Simulation summary

Calculations on single Zn atom on unsupported graphene with a six-carbon hole (one ring) functionalized with F, one per rim atom on all 6 rim atoms with HSE06+rVV10 on r²SCAN+rVV10 geometries (remark: not checked against measurements; a trap on the path costs more to leave) yield an energy barrier for passing through the monolayer from the landing site of 3.42 eV.
Calculations on Va_C^0 in vanadium aluminum carbide (P6_3/mmc) (Δμ_C = 0 relative to the pure element) with RPBE on rescaled r²SCAN geometries (remark: not checked against measurements) yield a defect formation energy of 2.40 eV.
Calculations on an In atom (neighbours O at 2.11, 2.11, 2.14, 2.17 and 2.19 Å; nearest metal Zn at 2.88 Å; 4.65 Å from the defect) at an O vacancy (charge +1; the missing O was bonded to 2 In and 1 Ga; nearest metals In at 2.3 Å, In at 2.4 Å, Ga at 2.9 Å, In at 3.0 Å and Zn at 3.4 Å) in amorphous In-Ga-Zn oxide (In:Ga:Zn = 2:3:1) with HSE06 on r²SCAN geometries (remark: not checked against measurements; a learned potential made the glass; it may ionize in a larger cell; this method's Ga and In couplings were 30 to 70% too small in two measured radicals; the isotropic part lacks core polarization; this form is never the stable one in HSE06) yield a ¹¹⁵In Fermi contact hyperfine coupling of 256 MHz, an A_min(¹¹⁵In) (hyperfine principal value of smallest magnitude) of 255 MHz, a second-strongest principal hyperfine coupling to the indium-115 nucleus of 256 MHz and a ¹¹⁵In hyperfine coupling tensor principal component (largest in magnitude) of 257 MHz.
With PBE0-D3(BJ) on r²SCAN+rVV10 geometries, we obtain for the reaction Si-O + HCl → Si-Cl + H-O of one molecule with one Si-O bond in amorphous organosilicate dielectric (SiCOH) containing one -CH3 group per silicon atom (simulated as Si22C22O33H66) (attack at the Si of one SiO3C1 unit, 1.61 Å bond taken as typical, leaving O shared by 2 Si with a bridging angle of 149°) (remark: not checked against measurements; the glass is a bond-switching model) an initial-state energy (molecule next to the bond) referenced to the free gas and the bare glass of -0.48 eV.
With HSE06 (partly with r²SCAN force constants) + T-matrix and Boltzmann transport, we obtain for Ru_Ge in zinc blende Ge0.5Si0.5 (modeled as ordered, uncharged defects at 1E20/cm³) (remark: the same calculation in r2SCAN missed its lab check; from a small supercell, whose images affect the defect strongly; the real, disordered material conducts heat much less well) a κ_L reduction at 300 K of 38 % and an additional thermal resistivity at 300 K of 4.7 m K/kW.
With PBEsol on HSE06 geometries, we obtain for a nearest-neighbor Ge_Si–Si_i pair in diamond cubic silicon (Fd-3m) (charge -1, spin 1/2, about Cs symmetry, nucleus: Si with 4 Si at 2.33 to 2.35 Å, 3.99 Å from the atom with the most spin, mean of 2 alike) (remark: probably depends on the cell's size; sensitive to the k-mesh; the isotropic part lacks core polarization) a ²⁹Si isotropic hyperfine coupling constant of -35.1 MHz and an anisotropic ²⁹Si hyperfine constant b (A∥ = a + 2b) of -0.29 MHz.
With r2SCAN, we obtain for two H trapped at one O vacancy in amorphous In–Ga–Zn–O with an In:Ga:Zn cation ratio of 4:1:1 (E_F at the CBM, chemical potentials referenced to ½O2 and ½H2) (remark: a learned potential made the glass; not checked against measurements) a standard deviation of the formation energy over sites, charge state +2 of 0.29 eV and a standard deviation of the formation energy over sites, charge state 0 of 0.41 eV.
With ωB97M-V//r²SCAN+rVV10, we obtain for Zr(NEtMe)4 adsorbed on amorphous SiO2 with 4.1 OH per nm² (coverage 0.69 per nm², reacted: ZrC12H34N4 (with H2 from the surface, on O)) (remark: the same calculation in r2SCAN+rVV10 missed its lab check; one small patch, and a learned potential made the glass; the surface is metastable, as it has a lower form; other products may be lower) an adsorption energy of the reacted state relative to the gas-phase molecule (negative if exothermic) of -3.53 eV.
Calculations on a single interstitial Ag atom in a-TiN (inserted into the largest voids, then relaxed, average over sites) with PBEsol on r²SCAN geometries (remark: the same calculation in r2SCAN missed its lab check; a learned potential made the glass; the glass settled further at some sites; other atoms move most in some hops; single hops understate the barrier to diffusion) yield an E_m of the easiest single hop of 1.86 eV and a formation energy of the saddle-point configuration of the lowest-barrier hop, with μ_Ag = E(bulk Ag) of 3.53 eV.
With RPBE, we obtain for atomic Ti adsorbed on the Si-terminated surface of (010)-oriented C49 TiSi2 (unreconstructed surface, lowest-energy termination) (remark: the same calculation in r2SCAN missed its lab check on pure metals' adatoms; its lowest form is Si vacancy plus Ti on Si's site plus 2 × Si adatom; a lower path may exist; this ideal face wouldn't be stable in equilibrium) a hopping barrier along [100] of 0.70 eV, an effective diffusion barrier along [100], formation energy plus migration barrier, stoichiometric crystal at 300 °C of 1.48 eV, a saddle-point energy E_sp for jumps parallel to [100], measured from the unreconstructed defect of 0.22 eV, a migration energy barrier transverse to [100] of 0.76 eV, an E_a of diffusion ⊥ [100], formation energy included, stoichiometric crystal at 300 °C of 1.54 eV and a migration barrier across [100] relative to the lowest metastable state on the path of 0.73 eV.
Calculations on the (110) facet of monoclinic ZrO2 (space group P21/c) (with water at a chemical potential of -1.5 eV from a free molecule's energy at 0 K, lowest termination found) with r²SCAN+rVV10 (remark: this method missed its lab check) yield a surface energy of 1.53 J/m².
Calculations on an O atom (bonded to 3 In and 1 Ga; 3.59 Å from the defect) at interstitial H (charge -1; as a hydroxyl; nearest metals Ga at 2.7 Å, In at 2.8 Å, In at 2.8 Å, Zn at 2.9 Å and In at 2.9 Å) in amorphous InGaZnO4 with HSE06 on r²SCAN geometries (remark: such values missed their lab check; a learned potential made the glass; it may ionize in a larger cell; metals trap two of the electrons, and in HSE06 such forms are almost never as stable as charge +1) yield a C_Q(¹⁷O) of -2.36 MHz.
With scalar-relativistic MP2, we obtain for an isolated neutral Mn–Fe atom pair (lowest-lying state found, central collision (b = 0), energy in the centre-of-mass frame) (remark: not checked against measurements; far from CCSD(T), as second order isn't enough) a distance of closest approach at 10 eV of 1.198 Å and a distance of closest approach at 30 eV of 1.072 Å.
With scalar-relativistic CCSD(T), we obtain for an isolated neutral Ru–Ba atom pair (lowest-lying state found, central collision (b = 0), energy in the centre-of-mass frame) (remark: not checked against measurements) a distance of closest approach at 3000 eV of 0.519 Å.
Calculations on an adsorption layer of NO on the (210) facet of HfSi (silicon termination, cell edges b < c < a) (1.07 nm² surface supercell) with optB88-vdW//rev-vdW-DF2 (remark: not checked against measurements; at best metastable in rev-vdW-DF2; lies above a mixture of thinner and denser layers in rev-vdW-DF2) yield an average binding energy per adsorbate at 6.5 per nm², with negative meaning bound of -2.76 eV.
With PBEsol, we obtain for wurtzite AlN with In on 8.33% of the cation sites ((0001) film at -3% biaxial strain, one quasi-random Al44In4N48 cell, uniform polarization reversal through the layered hexagonal structure) (remark: the same calculation in r2SCAN+rVV10 missed its lab check; real films switch at far lower fields) an intrinsic E_c from the steepest slope of the path (forward) of 53.4 MV/cm and an intrinsic E_c from the steepest slope of the path (backward) of 53.1 MV/cm.